First-principles data

1T-PtSe2 in P-3m1 by r2SCAN+SOC -> DOS near E_F (about ±0.2 eV) 0.183 states/eV per atom
trigonal InAl2N3 in P3m1, Cd at the Al position (site 2 of 4), substitution level 1/12 by DFT-PBEsol (remark: doubtful: the moment doesn't fit the electron count, so bands are partly filled on this k-mesh) -> net spin magnetic moment per cell 0.752 μB, max. atomic spin moment m_s 0.202 μB